First-principles data

A C atom (in a molecule with no bond to the surface; bonded to 2 O and C) of intact adsorbed tBuCOOH on (101) surface of α-cristobalite SiO<sub>2</sub> bearing 2.4 trimethylsiloxy and 2.4 OH groups per square nanometer (0.61 nm⁻² coverage) was studied in HSE06 ΔSCF on r2SCAN+rVV10 geometries (remark: its lab check passed, but had no case like this; one of several forms of this termination; at best metastable, as a reacted form is lower), where its E<sub>B</sub>(C 1s) (adsorbate-free surface E<sub>vac</sub> = 0, calibrated to one experimental line) equals 293.97 eV.

Within HSE06 hybrid DFT, interstitial C near the interface of SiO2 on 4H-SiC(11-20) (0.7 Å into the amorphous SiO2 from interface 2, bonded to 1 C + 1 O at charge +2, bonded to 1 O + 2 Si at charge -2) (remark: one site in one model; a metastable level; includes a wider rearrangement of the stack; this method missed its lab check; includes rebonding) is found to have a Franck–Condon level for +2 → +1 above the valence band top of 4H-SiC of 2.96 eV, a relaxation energy after the vertical transition from charge +2 to +1 of 1.24 eV and a 1D configuration coordinate offset ΔQ, charge states +2/+1 of 5.4 amu^½ Å.

An ordered monolayer of the carboxylic acid C12H22O2 (R-COOH → RCOO* + ½ H2, R = undec-10-enyl) on clean Ag(111) (5.56 molecules/nm², 2 per cell) was studied in optB88-vdW on rev-vdW-DF2 geometries (remark: not checked against measurements), where its energy of reaction per attached molecule starting from the unfunctionalised substrate and the gas (negative if downhill) equals -1.62 eV.

Hf on In's site next to Mg on In's site in bixbyite In2O3 [Ia-3] (charge +1, spin 1/2, on the In site with 6 O at a mean 2.18 Å and the In site with 6 O at a mean 2.19 Å, about C1 symmetry, nucleus: In with 5 O at 2.09 to 2.19 Å, 2.58 Å from the atom with the most spin) was studied in HSE06 hybrid DFT (remark: the isotropic part lacks core polarization), where its principal ¹¹⁵In hyperfine coupling constant of smallest magnitude equals -212 MHz, its A(¹¹⁵In) principal value (second largest in magnitude) equals -216 MHz and its principal ¹¹⁵In hyperfine coupling constant of largest magnitude equals -218 MHz.

an O vacancy near the interface of HfO2/SiO2 on Si(001) (model 2) (a-HfO<sub>2</sub>, 4.6 Å from interface 3 = 2nd SiO<sub>2</sub>/HfO<sub>2</sub> interface, 3×Hf coordination) was studied in HISS (remark: one site in one model; one charge is only metastable; a lower structure may be missing; the same calculation in HSE06 missed its lab check), where its +2/0 trap level above the silicon valence band edge equals 1.62 eV.

Within r2SCAN meta-GGA, a Ti substitutional on La in hexagonal lanthanum oxide [P-3m1, #164] (charge state -1) (remark: such values missed their lab check; the ground state's spin is unsure) is found to have an initial-state O 1s BE shift vs. the perfect crystal (avg. of 2 atoms, 1.9 Å from defect center) of 0.14 eV, an oxygen 1s initial-state core-level shift (CLS) in binding energy with respect to the pristine crystal, for the one atom with the lower value among 2 inequivalent types 2.0 Å from the center of the defect of 0.03 eV, an initial-state chemical shift of the oxygen 1s binding energy, referenced to the perfect lattice, for the atom with the higher value of 2 distinct kinds lying 2.0 Å from the centre of the defect of 0.35 eV, an initial-state O 1s core-level shift ΔE<sub>B</sub> with respect to the perfect crystal for the atom at 3.3 Å from the defect centre of -0.49 eV, an initial-state O 1s BE shift vs. the perfect crystal (avg. of 2 atoms, 3.7 Å from defect center) of -0.38 eV and an initial-state O 1s core-level shift ΔE<sub>B</sub> with respect to the perfect crystal for the atom at 3.8 Å from the defect centre of -0.06 eV.

A pair made of a Mg substitutional on Zr and a vacancy on the O sublattice in monoclinic zirconia (charge -1, spin 1/2, on the O site with 3 Zr at a mean 2.09 Å, about C1 symmetry, nucleus: Zr with 6 O at 2.04 to 2.26 Å, with the most spin) was studied in HSE06 hybrid DFT (remark: hardly checked against measurements for such a metal; much of the isotropic part may be the PAW potential's error; the isotropic part is numerically unsure by about 3 MHz; the orbital term is left out, and may be large; the isotropic part lacks core polarization), where its A(⁹¹Zr) principal value (smallest in magnitude) equals -73.4 MHz, its A(⁹¹Zr) principal value (middle in magnitude) equals -88.0 MHz and its zirconium-91 principal hyperfine coupling (largest in magnitude) equals -128 MHz.

wurtzite-structure Zn<sub>0.67</sub>Mg<sub>0.33</sub>O with 4.17% cation-site occupancy by germanium and 4.17% charge-compensating metal-site vacancies (cell and ions relaxed to zero stress, single Zn<sub>28</sub>Mg<sub>16</sub>Ge<sub>2</sub>O<sub>48</sub> SQS cell) was studied in DFT (PBEsol) (remark: the same calculation in r2SCAN+rVV10 missed its lab check), where its high-frequency dielectric constant perpendicular to the c axis equals 4.01 and its ε<sub>∞</sub>,∥ equals 4.08.

the product-side complex on the gas-phase ligand-exchange pathway from AlH(CH<sub>3</sub>)<sub>2</sub> + BBr<sub>3</sub> to AlH(CH<sub>3</sub>)Br + BBr<sub>2</sub>CH<sub>3</sub> (singlet state) was studied in ωB97X-D3(BJ), where its bond order (Mayer) of the additional H···B bonding interaction between the reactants equals 0.59 and its sum of Hirshfeld charges on the atoms of the first reactant equals 0.21 e.

a regular Si-Si bond with added N near the interface of SiO<sub>2</sub> on Si<sub>0.75</sub>Ge<sub>0.25</sub>(001) strained to Si (z = 1.6 Å into Si<sub>0.75</sub>Ge<sub>0.25</sub>, with z = 0 at interface 1) was studied in r2SCAN meta-GGA (remark: one site in one model; the defect moves or rebonds away from this site; its rebonding leaves an atom further out short of a bond; the same calculation in HSE06 missed its lab check), where its trap energy E<sub>T</sub> − E<sub>V</sub> for the +1/-1 transition, with respect to the Si<sub>0.75</sub>Ge<sub>0.25</sub> valence band equals 0.44 eV.

the gas-phase oxidative addition MoBr4 + CH4 → MoH(CH3)Br4 was studied in PBE0-D3(BJ)//ωB97X-D3(BJ) (remark: the same calculation in ωB97M-V missed its lab check on activation energies), where its activation enthalpy at 298 K relative to the separated reactants on the singlet surface equals 202.4 kJ/mol.

An N atom (in C6H18N3Ti; bonded to 2 C and Ti; one of 3 alike) of reacted Ti(NMe2)4 (split into C6H18FN3Ti (with F from the slab, with no bond to the surface) and C2H6N (on Si)) on F–Si(100)(2×1) with one Si–F bond per dimer atom (0.85 nm⁻² coverage) was studied in r2SCAN+rVV10 (remark: other products may be lower), where its min. N-C bond distance equals 1.44 Å, its N-C bond length (max) equals 1.45 Å, its d_N-Ti equals 1.88 Å and its height above the topmost non-hydrogen atom of the adsorbate-free surface equals 2.8 Å.

Within rev-vdW-DF2, SiF<sub>4</sub>(ads) → SiF<sub>3</sub>(ads) + F(ads) on Si-terminated Mo<sub>5</sub>Si<sub>3</sub>(110) is found to have a breaking Si-F bond distance at the TS of 1.73 Å, an imaginary frequency of the transition state (magnitude, rigid slab) of 70 cm^-1, a transition-state net Bader charge of the adsorbate of -0.37 e and a zero-point energy correction to the forward activation energy of -0.03 eV.

polar orthorhombic (Pca21) Hf0.5Zr0.5O2 with Ba on 3.12% of the cation sites and compensating vacancies on 1.56% of the O sites ((111) film at +1% biaxial strain, one quasi-random Zr16Hf15BaO63 cell, uniform polarization reversal with the polar and spacer layers swapping roles) was studied in DFT (PBEsol) (remark: not checked against measurements), where its energy difference between the reversed and initial states at fixed dopant positions equals 21.4 meV per formula unit and its ½ΔP on switching, c-axis component equals 47.8 μC/cm2.

A surface O atom (bonded to H and 2 Al, and to Al of the adsorbate; 0.1 Å above the adsorbate-free surface's top heavy atom) beside the adsorbed product of the step (O)2AlCl* + H2O → (O)2Al(OH)* + HCl (earlier: AlCl3 monomer binds at O-H and loses Cl as HCl, then the grafted group loses Cl as HCl to another O-H) on hydroxylated α-Al<sub>2</sub>O<sub>3</sub> (0001) facet with bridge-bonded OH at a surface concentration of 15.3/nm² (0.73 nm⁻² coverage) was studied in r2SCAN on r2SCAN+rVV10 geometries (remark: the product may have lower forms), where its net Bader charge of the oxygen atom in the ground state equals -1.52 e and its net Bader charge of the core-ionized oxygen atom, core-hole charge included equals -0.93 e.

The band of the Hf-Cl stretch of Cl bonded to Hf (the lower in wavenumber of 2 such; one mode per cell) at the reacting site after the step S-H* + HfCl4 → S-HfCl3* + HCl on dimerized Ge(100)-(2×1) slab with one Ge–SH and one Ge–H bond per dimer (all Ge–SH on the same side of the row) (cell covering 1.3 square nanometres) was studied in DFT (PBEsol) (remark: not checked against measurements; the product may have lower forms; rough, from few k-points), where its IR intensity per cell summed over both in-plane directions equals 170 km/mol.

Within rev-vdW-DF2, Ti(CH3)Cl3 adsorbed on Al-terminated Al3Ti(110) precovered with 5.7 C2H5 per nm² (1.4 nm² cell) (remark: this method missed its lab check on clean surfaces; an adsorbed state may be short-lived; it binds differently on the clean surface) is found to have a change in adsorption energy relative to the clean surface (positive = weaker binding) of 1.88 eV.

An ordered monolayer of the thiol C11H22S (R-SH → RS* + ½ H2, R = undec-10-enyl) on bare Cu(100) was studied in optB88-vdW on rev-vdW-DF2 geometries (remark: this kind of calculation missed its lab check; without the metal adatoms that real thiolates bind), where its coverage Γ of lowest E per molecule (tested at 3.94, 4.51 and 5.26) equals 3.94 molecules/nm².

Within r2SCAN-D4/SMD//B3LYP-D4, the aqueous oxidation of the Ge-H bond of Ge(GeH3)3-H (a cluster model of germanium) by H2O2 with HCl (3 further explicit waters, etchant at 1 mol/L, its parts already together, one-step oxidation) (remark: this method missed its lab check; ωB97M-V's barriers for Ge and SiGe are far above those from measured etch rates) is found to have a largest free energy barrier at 25 °C measured from the reactants or any preceding minimum of 73.0 kJ/mol and a log10 k (Eyring, per bond, k in s⁻¹, 25 °C, 1 M preassociated etchant) of 0.0.

An O atom (neighbours Zn at 1.86 Å (which has 2 O), Zn at 1.92 Å (4 O), Zn at 1.92 Å (4 O); 3.04 Å from the defect) at an O vacancy holding one H (charge 0; as H on metal; the missing O was bonded to 1 Ga and 3 Zn; nearest metals Zn at 1.6 Å, Ga at 1.9 Å, Zn at 2.3 Å, Zn at 2.3 Å and Ga at 3.2 Å) in gallium zinc oxide (amorphous, 1 Ga per 5 Zn) was studied in LAK on r2SCAN geometries (remark: a learned potential made the glass; it may ionize in a larger cell; this form is never the stable one in HSE06), where its spin-up minus spin-down s-electron count in the atomic PAW sphere equals 0.006 electrons and its p component of the local spin magnetization in the PAW sphere equals 0.042 electrons.

Within PBE0-D3(BJ)/SMD//B3LYP-D4, H<sub>2</sub>O<sub>2</sub>-driven scission of the Hf–O bond of Hf(OH)<sub>3</sub>–OZr(OH)<sub>3</sub>, a cluster model of doped or mixed HfO<sub>2</sub>, in aqueous solution without O–O scission (3 additional explicit waters, etchant concentration 1 mol/L, via initial coordination of the entering group to the metal) (remark: this method missed its lab check; in ωB97M-V/SMD it lies below a neighboring minimum, so is no barrier from that side; includes the metal's uptake of water; the metal may hold too few waters; forms with a further bridge, which can be much lower, were left out) is found to have a free energy of the third activated complex (H transfer) relative to the sum of the individual reactant free energies at 25 °C of -85.9 kJ/mol.

Within RPBE//rev-vdW-DF2, RhCl(PF₃)₂ on O/Rh(211) at an O precoverage of 7.9 atoms/nm² (A = 1.78 nm²) (remark: the same calculation in rev-vdW-DF2 missed its lab check on clean surfaces; the surface itself rearranges; the layer rearranges into a higher form than its reference, and a lower one may exist; it may split as it lands; a bond is so stretched that an adsorbate may be little more than its pieces; an adsorbed state may be short-lived) is found to have a change in adsorption energy relative to the clean surface (positive = weaker binding) of 1.63 eV.

Within ωB97M-V/SMD//B3LYP-D4, the aqueous cleavage of the Si-H bond of Si-H at a corner of a ten-atom cage cut from silicon and capped with H, as on a (111) face (a cluster model of silicon) by F⁻ with NH4⁺ (with 3 extra water molecules treated explicitly, 1 mol L⁻¹ preassembled etchant, via an associative pathway) (remark: this method missed its lab check) is found to have an electronic energy of the entrance-channel complex relative to the separated-reactant asymptote of -28.6 kJ/mol, an electronic energy of the intermediate (IM, adduct) relative to the separated-reactant asymptote of -7.8 kJ/mol, an electronic energy of the second transition state (Si–H bond breaking with hydrogen transfer) with respect to the isolated reactants of 94.2 kJ/mol and an electronic energy ΔE of the product complex referenced to the free reactants of -43.9 kJ/mol.

Within LC-ωPBE-D3(BJ)/SMD//B3LYP-D4, the aqueous cleavage of the In-O bond of In(OH)2(H2O)-OGa(OH)2(H2O) (a cluster model of an oxide of In, Ga, Zn or Sn, such as IGZO or ITO) by HF with H3O⁺ (1 M pre-complexed etchant, +3 explicit H2O, new metal-ligand bond forms first) (remark: this method missed its lab check; the metal has fewer neighbors than in many solids, so may react far more easily than its film; the metal may hold too few waters; ωB97M-V's barriers on metals are below measured ones; forms with a further bridge, which can be much lower, were left out) is found to have a largest free energy barrier at 25 °C measured from the reactants or any preceding minimum of 48.8 kJ/mol and a log10 k (Eyring, per bond, k in s⁻¹, 25 °C, 1 M preassociated etchant) of 4.2.